DFT results

Task: estimate the r2SCAN result for the 151Eu Mössbauer spectrum of Al₂Eu₃Ge₄ [C2/m].
Answer: mean isomer shift against EuF3 -9.5 mm/s

Q: What does r2SCAN give for the 151Eu Mössbauer spectrum of Mg₃Eu₂H₁₀ [C2/m]?
A: The mean isomer shift against EuF3 is -12.9 mm/s.

Q: What does r2SCAN give for the 151Eu Mössbauer spectrum of InEu₂SbO₇ [Imma]?
A: The mean isomer shift against EuF3 is 0.5 mm/s.

Task: estimate the r2SCAN result for the 151Eu Mössbauer spectrum of In₂Eu₃O₇ [Cmc2₁].
Answer: mean isomer shift against EuF3 -2.6 mm/s

Task: estimate the r2SCAN result for the 151Eu Mössbauer spectrum of Eu₅Ge₃ [I4/mcm].
Answer: mean isomer shift against EuF3 -7.2 mm/s

Task: estimate the r2SCAN result for the 151Eu Mössbauer spectrum of EuLiPS₄ [I4₁/acd].
Answer: mean isomer shift against EuF3 -13.8 mm/s

Q: What does r2SCAN+rVV10 give for the 151Eu Mössbauer spectrum of C7H13EuN2O12 [P-1]?
A: The mean isomer shift against EuF3 is 1.3 mm/s.

Q: What does r2SCAN+rVV10 give for the 151Eu Mössbauer spectrum of ordered EuI₁.₅Br₀.₅ [P3m1]?
A: The mean isomer shift against EuF3 is -13.4 mm/s.

Task: estimate the r2SCAN+rVV10 result for the 151Eu Mössbauer spectrum of InEu₃P₃ [Pnma].
Answer: mean isomer shift against EuF3 -9.3 mm/s

Q: What does r2SCAN give for the 151Eu Mössbauer spectrum of Co₁₂Eu₂P₇ [P6̄]?
A: The mean isomer shift against EuF3 is -4.6 mm/s.

Q: What does r2SCAN give for the 151Eu Mössbauer spectrum of Re₂Eu₂O₇ [Ima2]?
A: The mean isomer shift against EuF3 is -7.1 mm/s.

Q: What does r2SCAN+rVV10 give for the 151Eu Mössbauer spectrum of EuGeS₃ [P1̄]?
A: The mean isomer shift against EuF3 is -12.3 mm/s.

Task: estimate the r2SCAN result for the 151Eu Mössbauer spectrum of Eu₂GeO₇C [P1̄].
Answer: mean isomer shift against EuF3 0.9 mm/s

Q: What does r2SCAN give for the 151Eu Mössbauer spectrum of Eu₅Si₃ [I4/mcm]?
A: The mean isomer shift against EuF3 is -6.8 mm/s.

Task: estimate the r2SCAN+rVV10 result for the 151Eu Mössbauer spectrum of Bi₄Eu₃Li₄ [Immm].
Answer: mean isomer shift against EuF3 -10.5 mm/s

Q: What does r2SCAN give for the 151Eu Mössbauer spectrum of Eu₂GeO₅ [C2/c]?
A: The mean isomer shift against EuF3 is 1.5 mm/s.

Task: estimate the r2SCAN result for the 151Eu Mössbauer spectrum of EuCu5In [R-3m].
Answer: mean isomer shift against EuF3 -6.5 mm/s

Task: estimate the r2SCAN result for the 151Eu Mössbauer spectrum of BiEuSrBaO₆ [P1̄].
Answer: mean isomer shift against EuF3 2.6 mm/s

Q: What does r2SCAN give for the 151Eu Mössbauer spectrum of VEu₃O₆ [Cmc2₁]?
A: The mean isomer shift against EuF3 is -6.3 mm/s.

Task: estimate the r2SCAN result for the 151Eu Mössbauer spectrum of Eu3P3N7 [P2/c].
Answer: mean isomer shift against EuF3 -12.4 mm/s

Task: estimate the r2SCAN result for the 151Eu Mössbauer spectrum of ordered EuNi₂Ge₀.₅Si₁.₅ [P4mm].
Answer: mean isomer shift against EuF3 -6.1 mm/s

Q: What does r2SCAN give for the 151Eu Mössbauer spectrum of Sn₅Au₂Eu₂ [P2₁/m]?
A: The mean isomer shift against EuF3 is -10.6 mm/s.